Simulation summary

compound, symmetry, case, functional, result
IrRhNi2Al4, P4/mmm, "Co substituting for Ni, 1 in 8", DFT (PBEsol), electronic density of states near the Fermi level (within about 0.4 eV) 0.411 states/eV per atom
Sc2ZnGa, -, "(110) film, about 9 Å thick, with Al for the outermost Ga", GAM, work function φ 3.64 eV
As6Ca3Hf2Y, C2/m, -, MACE-MPA-0 (machine-learned potential), bulk modulus 67 GPa
HfNb2S8Ta, -, "sulfur-site selenium (Se_S) (next to 2 Nb and 1 Ta) in a sheet, 1 out of 24", HSE06 hybrid DFT, electronic density of states near the Fermi level (within about 0.4 eV) 0.290 states/eV per atom
MnCu3Al4, P4/mmm, "neutral Al vacancy (14-fold site), 32-atom cell, from the pure elements", DFT (PBEsol), energy of formation 1.83 eV
FeNi3Pt3, R3m, -, EAM (force field), G_VRH 55.69 GPa; Young's modulus E in the Hill approximation 151.8 GPa; single-crystal elastic constant C11 280.7 GPa; single-crystal elastic constant C12 154.4 GPa; single-crystal elastic constant C13 127.2 GPa; single-crystal elastic constant C33 279.2 GPa
A-type Gd2O3, -, "(0001) slab, thickness t = 17.5 Å", DFT (PBEsol), maximum local spin moment 6.778 μB
InMgY, P31m, "magnesium-site cadmium (Cd_Mg), 1 out of 9", DFT (PBEsol), unit cell dimension a 7.438 angstrom; c-axis lattice parameter 4.611 angstrom; average distance from the dopant site to its 12 nearest neighbors 3.246 angstrom; relative variation of the volume per atom -0.400 %